Calculated properties

sulfur impurity at the CSL Σ9 (114)[11̄0] symmetric tilt boundary in fcc rhodium (one solute atom per 1.23 nm²) was studied in RPBE (remark: the same calculation in r2SCAN missed its lab check), where its segregation energy from a substitutional site in bulk Rh (negative if bound) (most stable site) equals -0.87 eV.